FeV2O6 (C2/c) was studied in r2SCAN+U, where its E_f equals -2.18 eV/atom. Measurements on FeV2O6 (phase not stated) find a formation enthalpy of -1899 kJ/mol (298 K).

Within r2SCAN+rVV10, NaSbTeO₆ (P321) is found to have a total magnetic moment per atom of 0.00 μB/atom.

Within DFT (r2SCAN), Mn5RuAl3B6 (Amm2) is found to have a bulk elastic modulus of 159 GPa.

Within hybrid DFT (HSE06), Ca2PtO4 (P-62m) is found to have a calculated band-gap energy of 2.81 eV.

Within DFT (r2SCAN), FePtSb₆ (C2/m) is found to have an energy above the lowest-energy combination of other phases of -7 meV atom⁻¹.

Within G0W0 from PBEsol, Fe₃Co₃Ni₂ (P4mm) (start: PBEsol) is found to have a G0W0/PBEsol hot-electron lifetime at 2 eV of 3.2 fs, an inelastic mean free path λ for electrons at 2 eV from one-shot GW with a PBEsol starting point of 2.1 nm, a PBEsol+G0W0 quasiparticle lifetime of holes 2 eV below the Fermi level of 3.1 fs, a hot-hole inelastic scattering length at 2 eV by G0W0 starting from PBEsol of 0.5 nm, an inelastic mean free path λ for electrons at 5 eV from one-shot GW with a PBEsol starting point of 1.4 nm and a majority/minority spin ratio of the hot-electron mean free path at 2 eV from one-shot GW on top of PBEsol of 15.0.

Na₃GaF₆ (Ia3̄) was studied in hybrid DFT (HSE06), where its highest Γ-point phonon frequency without LO–TO splitting (HSE06) equals 523 cm⁻¹, its HSE06 I_IR of the most intense line equals 459 km/mol per formula unit, its HSE06 total integrated infrared absorption intensity per unit volume equals 12.99 km/mol per Å³ and its relative contribution of the most intense peak to the total infrared intensity at the HSE06 level equals 27 %.

Within r2SCAN+U, CuPt₂VO₇ (P1̄) is found to have a bulk elastic modulus of 178 GPa.

Within r2SCAN+U, V₂WO₆ (P3̄1m) is found to have an E_f of -2.37 eV/atom.

Within r2SCAN, with HSE06's ε∞, TiNbVO6 (Pc) is found to have a static ε_r of 56.8.

Within r2SCAN, for the best-conducting or the mean polarisation, VRuRh₆Ir (Cmmm) is found to have an energy of the lowest-lying plasmon mode for the most conducting or the mean polarization of 9.49 eV.

Within r2SCAN+U, Mn3FeO4 (C2/m) is found to have a bulk elastic modulus of 161 GPa.

Within DFT (r2SCAN), SrSnTe₂ (C2/m) is found to have a cell volume per atom of 35.3 A^3/atom.

Within DFT (r2SCAN), Nd₂Cu₃Zn₃Ge₃ (P6̄2m) (remark: 4f levels left out) is found to have a calculated band-gap energy of 0.00 eV.

CsNdCuTe3 (R3m) was studied in optB86b-vdW, where its cell volume per atom equals 35.0 A^3/atom.

KGeH3 (Pnma) (temperature: 300) was studied in Boltzmann equation in PET-MAD, on a structure that the potential relaxed and DFT didn't, where its average phonon broadening relative to mode frequency at 300 K from the BTE with a machine-learning force field equals 13.76 %.